{"compound": "SrVTeO6", "space_group": "P312", "method": "r²SCAN", "formation energy [eV per atom]": -2.23}
{"compound": "CaNb2Ga4", "space_group": "I4/mmm", "method": "r²SCAN", "formation energy [eV per atom]": -0.41}
{"compound": "MoPd2", "space_group": "C2/m", "method": "r²SCAN", "formation energy [eV per atom]": 0.01}
{"compound": "K2Ba3O4", "space_group": "R-3m", "method": "r²SCAN", "formation energy [eV per atom]": -2.20}